Calculated properties

LDA (VWN) gives YCuOTe (P3m1, #156) a mean density of states in a window of roughly ±0.2 eV centred on E$_{F}$ of 0.198 states/eV per atom and a ⟨v$_{F}$⟩ of 2.949 10⁵ m/s.
PBE gives In$_{2}$Al$_{2}$P$_{3}$As (R3m, #160) (-3.6% equibiaxial strain in (0001), other strain components zero) a hole effective mass (harmonic mean over directions) of 0.247 mₑ, an E$_{strain}$ of 34.99 meV atom⁻¹ and a mean in-plane normal stress in the tension-positive convention of -6.910 GPa.
PBE predicts that Ge$_{2}$N$_{2}$O (Cmc2$_{1}$, #36) (ε$_{biax}$ = +2% in the (001) plane) has an E$_{strain}$ of 6.316 meV atom⁻¹ and a mean in-plane normal stress in the tension-positive convention of 3.919 GPa.
PET-OMat-S (machine-learned potential) predicts that Ru$_{3}$Co (Immm, #71) has a formation energy of 0.36 eV/atom.